DFT results

CrB-type tungsten monoboride, phosphorus substituting for boron (P(B)), x_P = 25% / r2SCAN / a: 3.243 angstrom / unit-cell parameter b: 8.338 angstrom / lattice parameter c: 3.339 angstrom / average distance from the dopant site to its 2 nearest neighbors: 2.268 angstrom / change in average atomic volume: 9.076 %
orthorhombic Al2RhNb (Cmmm, orthorhombic) / PBEsol / Debye temperature ΘD from the average sound velocity: 480.7 K
tetragonal AuPt3Sr2As4 (P-4m2, tetragonal), neutral strontium-on-platinum antisite defect (Sr(Pt)) (4-fold site), relative to the pure elements, supercell of 40 atoms / r2SCAN / formation energy E_f: -0.48 eV
rhombohedral SnGe4SSe4 (R3m, rhombohedral), lead substituting for tin (Pb(Sn)), 1 in every 4 substituted / vdW-DF3-opt2 (remark: doubtful: it includes the strain energy of another functional's geometry) / energy of substitution: -0.11 eV
GaIn2TeSe2, freestanding sheet / HSE06 (remark: doubtful) / ionization potential (IP): 5.97 eV
tetragonal ZnCu2Sc3 (P4/mmm, tetragonal), mercury substituting for zinc (Hg(Zn)), 1 in every 4 substituted / PET-OMat-S (machine-learned potential) / energy of substitution: -0.05 eV
orthorhombic Rb4K8SbAsBi2 (Imm2, orthorhombic) / SCAN+rVV10 (remark: doubtful: the gap is so narrow that the bands may be inverted) / me*: 0.09 mₑ
hexagonal Au3Co2Ti3 (P-62m, hexagonal), cadmium substituting for gold (Cd(Au)), 1 in every 9 substituted / PBEsol / energy of substitution: 0.63 eV